Computed values

Calculations on the reaction Rh(acac)3* → Rh(acac)2* + acac* on Rh(111) precovered with 23.5 B per nm² (1.57 nm² cell, acac: acetylacetonate) with optB88-vdW//rev-vdW-DF2 (remark: the same calculation in rev-vdW-DF2 missed its lab check on clean surfaces' barriers; the layer has a lower arrangement that the search missed; the surface itself rearranges; the search may have missed a lower arrangement of the layer; DFT didn't follow the whole path; it binds differently on the clean surface; the clean surface's value is doubtful) yield an ETS(covered) − ETS(clean), both relative to the gas phase of 0.82 eV. With optB88-vdW//rev-vdW-DF2, we obtain for the reaction RuO(EtCp)* → Ru(EtCp)* + O* on Ru(10-15) precovered with 11.8 O per nm² (periodic surface cell of 1.35 square nanometres) (remark: the same calculation in rev-vdW-DF2 missed its lab check on clean surfaces' barriers; the layer rearranges into a higher form than its reference, and a lower one may exist; the search may have missed a lower arrangement of the layer; it binds differently on the clean surface) an ETS(covered) − ETS(clean), both relative to the gas phase of 3.20 eV.